Calculated properties

AgCuFe2O4 (P-6m2), at 600 K
functional: r²SCAN+U
size of cubic forces relative to harmonic forces in per cent for classical thermal motion: 25
percentage share of four-phonon interactions in the scattering of heat-conducting phonons: 21
wave-like tunneling share of κ_L in percent: 5

KLaP2S6 (P21/c), absolute temperature 300 K
functional: r²SCAN
size of cubic forces relative to harmonic forces in per cent for classical thermal motion: 17
percentage share of four-phonon interactions in the scattering of heat-conducting phonons: 7
wave-like tunneling share of κ_L in percent: 15

ZnSn2F6 (P21/c), absolute temperature 300 K
functional: r²SCAN
size of cubic forces relative to harmonic forces in per cent for classical thermal motion: 24
percentage share of four-phonon interactions in the scattering of heat-conducting phonons: 21
wave-like tunneling share of κ_L in percent: 34

ordered Mg0.75Zn0.25O (Cmmm), absolute temperature 300 K
functional: r²SCAN
size of cubic forces relative to harmonic forces in per cent for classical thermal motion: 14
percentage share of four-phonon interactions in the scattering of heat-conducting phonons: 10
wave-like tunneling share of κ_L in percent: 4

Ca2NbN3 (Cmc21), absolute temperature 300 K
functional: r²SCAN
size of cubic forces relative to harmonic forces in per cent for classical thermal motion: 14
percentage share of four-phonon interactions in the scattering of heat-conducting phonons: 3
wave-like tunneling share of κ_L in percent: 2

Ho(SeO3)F (P21/c), at 300 K
functional: r²SCAN
size of cubic forces relative to harmonic forces in per cent for classical thermal motion: 15
percentage share of four-phonon interactions in the scattering of heat-conducting phonons: 6
wave-like tunneling share of κ_L in percent: 10

BaLu2O4 (Cmcm), absolute temperature 300 K
functional: r²SCAN
size of cubic forces relative to harmonic forces in per cent for classical thermal motion: 16
percentage share of four-phonon interactions in the scattering of heat-conducting phonons: 7
wave-like tunneling share of κ_L in percent: 4

Sr2AuF6 (Cmce), absolute temperature 300 K
functional: r²SCAN
size of cubic forces relative to harmonic forces in per cent for classical thermal motion: 25
percentage share of four-phonon interactions in the scattering of heat-conducting phonons: 12
wave-like tunneling share of κ_L in percent: 11

K2CdAu4S4 (Ibam), absolute temperature 300 K
functional: r²SCAN
size of cubic forces relative to harmonic forces in per cent for classical thermal motion: 24
percentage share of four-phonon interactions in the scattering of heat-conducting phonons: 28
wave-like tunneling share of κ_L in percent: 27

B4 MgO, absolute temperature 600 K
functional: r²SCAN
size of cubic forces relative to harmonic forces in per cent for classical thermal motion: 24
percentage share of four-phonon interactions in the scattering of heat-conducting phonons: 10
wave-like tunneling share of κ_L in percent: 0.00

BaTh(PO4)2 (C2/c), absolute temperature 300 K
functional: r²SCAN
size of cubic forces relative to harmonic forces in per cent for classical thermal motion: 13
percentage share of four-phonon interactions in the scattering of heat-conducting phonons: 12
wave-like tunneling share of κ_L in percent: 20

Lu7YO12 (I212121), absolute temperature 600 K
functional: r²SCAN
size of cubic forces relative to harmonic forces in per cent for classical thermal motion: 20
percentage share of four-phonon interactions in the scattering of heat-conducting phonons: 5
wave-like tunneling share of κ_L in percent: 14

OsSbTe (P21/c), absolute temperature 600 K
functional: r²SCAN
size of cubic forces relative to harmonic forces in per cent for classical thermal motion: 16
percentage share of four-phonon interactions in the scattering of heat-conducting phonons: 7
wave-like tunneling share of κ_L in percent: 1

monoclinic ScOF (P21/c), absolute temperature 600 K
functional: r²SCAN
size of cubic forces relative to harmonic forces in per cent for classical thermal motion: 19
percentage share of four-phonon interactions in the scattering of heat-conducting phonons: 14
wave-like tunneling share of κ_L in percent: 20

InPS4 (I-4), at 300 K
functional: r²SCAN
size of cubic forces relative to harmonic forces in per cent for classical thermal motion: 16
percentage share of four-phonon interactions in the scattering of heat-conducting phonons: 16
wave-like tunneling share of κ_L in percent: 1

Nb2Se (C2/m), absolute temperature 600 K
functional: r²SCAN
size of cubic forces relative to harmonic forces in per cent for classical thermal motion: 22
percentage share of four-phonon interactions in the scattering of heat-conducting phonons: 8
wave-like tunneling share of κ_L in percent: 5

Hf3SiO8 (P-43m), absolute temperature 600 K
functional: r²SCAN
size of cubic forces relative to harmonic forces in per cent for classical thermal motion: 16
percentage share of four-phonon interactions in the scattering of heat-conducting phonons: 14
wave-like tunneling share of κ_L in percent: 18

GdMoN3 (C2/c), absolute temperature 600 K
functional: r²SCAN
size of cubic forces relative to harmonic forces in per cent for classical thermal motion: 18
percentage share of four-phonon interactions in the scattering of heat-conducting phonons: 12
wave-like tunneling share of κ_L in percent: 19

ZnMo2O4 (Fd-3m), absolute temperature 300 K
functional: r²SCAN+U
size of cubic forces relative to harmonic forces in per cent for classical thermal motion: 17
percentage share of four-phonon interactions in the scattering of heat-conducting phonons: 13
wave-like tunneling share of κ_L in percent: 1

Ta2Sb2S7 (Imm2), absolute temperature 300 K
functional: r²SCAN+rVV10
size of cubic forces relative to harmonic forces in per cent for classical thermal motion: 15
percentage share of four-phonon interactions in the scattering of heat-conducting phonons: 9
wave-like tunneling share of κ_L in percent: 3

SrAl2S4 (Fddd), absolute temperature 300 K
functional: r²SCAN
size of cubic forces relative to harmonic forces in per cent for classical thermal motion: 16
percentage share of four-phonon interactions in the scattering of heat-conducting phonons: 5
wave-like tunneling share of κ_L in percent: 15

Ba2GeSe2S2 (P21/m), absolute temperature 300 K
functional: r²SCAN+rVV10
size of cubic forces relative to harmonic forces in per cent for classical thermal motion: 19
percentage share of four-phonon interactions in the scattering of heat-conducting phonons: 10
wave-like tunneling share of κ_L in percent: 8

Gd2WO6 (P2/c), absolute temperature 300 K
functional: r²SCAN
size of cubic forces relative to harmonic forces in per cent for classical thermal motion: 14
percentage share of four-phonon interactions in the scattering of heat-conducting phonons: 4
wave-like tunneling share of κ_L in percent: 11

NaNdS2 (R-3m), absolute temperature 600 K
functional: r²SCAN
size of cubic forces relative to harmonic forces in per cent for classical thermal motion: 29
percentage share of four-phonon interactions in the scattering of heat-conducting phonons: 18
wave-like tunneling share of κ_L in percent: 9

Mg2Mn(PO4)2 (P21/c), absolute temperature 300 K
functional: r²SCAN+U
size of cubic forces relative to harmonic forces in per cent for classical thermal motion: 13
percentage share of four-phonon interactions in the scattering of heat-conducting phonons: 9
wave-like tunneling share of κ_L in percent: 7

Ca2SiSe4 (Pnma), at 300 K
functional: r²SCAN+rVV10
size of cubic forces relative to harmonic forces in per cent for classical thermal motion: 19
percentage share of four-phonon interactions in the scattering of heat-conducting phonons: 11
wave-like tunneling share of κ_L in percent: 9

Ho2Zn(SO4)2(TeO3)2 (P-1), absolute temperature 300 K
functional: r²SCAN
size of cubic forces relative to harmonic forces in per cent for classical thermal motion: 14
percentage share of four-phonon interactions in the scattering of heat-conducting phonons: 28
wave-like tunneling share of κ_L in percent: 19

Ca3P3N7 (P2/c), absolute temperature 300 K
functional: r²SCAN
size of cubic forces relative to harmonic forces in per cent for classical thermal motion: 12
percentage share of four-phonon interactions in the scattering of heat-conducting phonons: 19
wave-like tunneling share of κ_L in percent: 35

LaPO4 (P6222), absolute temperature 600 K
functional: r²SCAN
size of cubic forces relative to harmonic forces in per cent for classical thermal motion: 19
percentage share of four-phonon interactions in the scattering of heat-conducting phonons: 17
wave-like tunneling share of κ_L in percent: 17

AgRhGeS4 (Imma), absolute temperature 300 K
functional: r²SCAN
size of cubic forces relative to harmonic forces in per cent for classical thermal motion: 15
percentage share of four-phonon interactions in the scattering of heat-conducting phonons: 5
wave-like tunneling share of κ_L in percent: 4

YBO3 (R-3c), absolute temperature 300 K
functional: r²SCAN
size of cubic forces relative to harmonic forces in per cent for classical thermal motion: 14
percentage share of four-phonon interactions in the scattering of heat-conducting phonons: 8
wave-like tunneling share of κ_L in percent: 5

rhombohedral SrUO4, absolute temperature 300 K
functional: r²SCAN
size of cubic forces relative to harmonic forces in per cent for classical thermal motion: 13
percentage share of four-phonon interactions in the scattering of heat-conducting phonons: 4
wave-like tunneling share of κ_L in percent: 3